1. bare Rh(111), band of the C-O stretch of CO bonded to Ni (one mode per cell) at the reacting site after the step Ni(CO)4 → Ni(CO)3* + CO*, 1.0 nm² cell: DFT-PBEsol (remark: not checked against measurements; the product may have lower forms) infrared intensity (per cell, field normal to the surface) 430 km/mol
2. O vacancy with added NH near the interface of orthorhombic Hf0.5Zr0.5O2(100) on amorphous Al2O3, in the amorphous Al2O3, 0.0 Å away from interface 1: HISS (remark: one site in one model; a lower structure may be missing; the passivant doesn't stay bonded at the defect; not checked against measurements) binding energy (positive if bound) relative to a free NH radical (charge +2 before and after) 1.56 eV, binding energy (positive if bound) relative to a free NH radical (Fermi level at the VBM of orthorhombic Hf0.5Zr0.5O2) 5.94 eV
3. an extra Na atom in amorphous W36Si14N50, relaxed from the largest voids, mean over sites: PBEsol on r2SCAN geometries (remark: not checked against measurements; a learned potential made the glass; the glass settled further at some sites) solution energy (against bulk Na) -1.00 eV
4. h-BN [P63/mmc], vacancy of B, at the measured lattice, charge 0, spin 1/2, about C2v symmetry, nucleus: N with 2 B at 1.41 Å, 2.76 Å from the atom with the most spin: DFT-HSE06 (remark: may be spin-contaminated) isotropic ¹⁴N hyperfine coupling a -61.9 MHz, axial ¹⁴N hyperfine coupling b (A∥ = a + 2b) -36.0 MHz, quadrupole coupling eQVzz/h of ¹⁴N 5.47 MHz, field-gradient asymmetry η 0.29, net spin on the atom (in its Voronoi cell) -0.750 electrons, net s spin on the atom (in its PAW sphere) -0.032 electrons